First-principles data

Q: What does HSE06+rVV10 on r²SCAN+rVV10 geometries give for Mn adatom on freestanding pristine 1H-WSe₂ monolayer, biaxially stretched by 6% (remark: not checked against measurements; a trap on the path costs more to leave; assumes that the spin changes freely)?
A: The activation energy for penetration of the sheet from the site where it lands is 0.62 eV.

Task: estimate the r²SCAN+rVV10 result for layered hexagonal GaN co-doped with 8.33 cat% Ca and 8.33 cat% Hf, held flat (wz (0001) in-plane lattice, ε∥ = +2%, 1 SQS, Ga₄₀Ca₄Hf₄N₄₈) (remark: not checked against measurements).
Answer: cell length a 3.328 Å and lattice constant c 4.819 Å

Task: estimate the DFT (r2SCAN) result for an In atom (neighbours O at 2.11, 2.16, 2.21 and 2.23 Å; nearest metal Zn at 2.86 Å; 3.44 Å from the defect) with the most spin in its sphere at an O vacancy holding one H (charge 0; as H on metal; the missing O was bonded to 1 In and 2 Ga; nearest metals Ga at 1.7 Å, Ga at 1.7 Å, Zn at 2.9 Å, In at 3.4 Å and Zn at 3.5 Å) in melt-quenched amorphous InGaZnO₄ (quench rate 270 K/ps) (remark: a learned potential made the glass; this form is never the stable one in HSE06).
Answer: s-projected atomic spin population (PAW sphere) 0.119 electrons, p-orbital spin population in the atom's PAW sphere 0.070 electrons and local d spin magnetization in the PAW sphere 0.009 electrons

Task: estimate the r²SCAN+rVV10 result for GeH4 adsorbed on bare Pd(111) (coverage 0.95 per nm², reacted: split into GeH (on Pd) and 3 × H (on Pd), 3 Ge-H bonds opened) (remark: this method missed its lab check).
Answer: reaction energy for chemisorption from the gas, with reaction at the surface (negative = exothermic) -3.93 eV

Q: What does DFT (r2SCAN) give for an O atom (bonded to 2 In and 1 Ga; to 3 In without the defect; 2.90 Å from the defect) at an O vacancy (charge +2; the missing O was bonded to 2 In and 2 Zn; nearest metals Zn at 2.2 Å, In at 2.2 Å, Zn at 2.6 Å, In at 2.6 Å and Ga at 3.3 Å) in amorphous 5:1:6 indium-gallium-zinc oxide (remark: such values missed their lab check; a learned potential made the glass)?
A: The nuclear quadrupole coupling constant C_Q of ¹⁷O is 5.63 MHz and the electric-field-gradient (EFG) asymmetry η is 0.73.

Q: What does transition-state theory on HSE06-D3(BJ)//r²SCAN+rVV10 with a ωB97M-V cluster correction give for the reaction O-Si(SiCl3)Cl2* + NH3 → O-SiCl2(NH2)* + SiHCl3 (co-reactant's ligand exchange; following O-H* + Si2Cl6 → O-Si(SiCl3)Cl2* + HCl; the grafted Si is bonded to one O of the surface; SiCl3 = trichlorosilyl) on α-cristobalite SiO₂(101) slab with 4.9 single Si–OH groups per square nanometer of surface (simulation box cross-sectional area: 1.63 nm2) (remark: r2SCAN+rVV10 missed its lab check on barriers)?
A: The log_10 k(300 °C) for barrier crossing by the adsorbed reactant (k in s⁻¹) is 3.7 and the log_10 k(400 °C) for barrier crossing by the adsorbed reactant (k in s⁻¹) is 5.0.

Q: What does HSE06 on r²SCAN geometries give for a Ga atom (bonded to 5 O at 1.81 to 2.21 Å) in amorphous Ga-Zn oxide (Ga:Zn = 1:2) (defect-free, quenched sample 7) (remark: such values missed their lab check; a learned potential made the glass)?
A: The ⁷¹Ga NMR quadrupolar coupling parameter C_Q is 25.0 MHz.

Task: estimate the HSE06 on r²SCAN geometries result for an O atom (neighbours Ga at 1.84 Å (which has 3 O), Ga at 1.88 Å (5 O), Zn at 2.01 Å (4 O), Zn at 2.49 Å (5 O); 4.88 Å from the defect) at an O vacancy holding one H (charge 0; as H on metal; the missing O was bonded to 1 In and 2 Ga; nearest metals Ga at 1.8 Å, Ga at 2.3 Å, Ga at 3.1 Å, In at 3.4 Å and Ga at 3.5 Å) in amorphous 1:2:1 indium-gallium-zinc oxide (remark: a learned potential made the glass; this form is never the stable one in HSE06).
Answer: s-projected atomic spin population (PAW sphere) 0.010 electrons and p-orbital spin population in the atom's PAW sphere 0.070 electrons